vdW-DF2 gives atomic H adsorbed on TiN(111), with a full layer of NH in the places of the next N (1.08 adsorbates per nm²) (remark: an idealized termination) a shortest H_ads–N_surf bond distance of 1.02 Å.
r2SCAN+rVV10 predicts that a single H atom on β-phase Si3N4(10-10) with surface densities of 4.5 nm⁻² NH2 and 4.5 nm⁻² NH (0.76 adsorbates per nm²) (remark: a self-trapped state could be lower) has a shortest H_ads–N_surf bond distance of 1.04 Å.